DFT results

Compound & Functional & Remark & Reaction barrier measured from the adsorbed reactant [eV] \\
\hline
the reaction SiBr2Cl* → SiBrCl* + Br* on Mo/Si-terminated tetragonal MoSi2(110) & optB88-vdW//rev-vdW-DF2 & the same calculation in rev-vdW-DF2 missed its lab check & 0.19 \\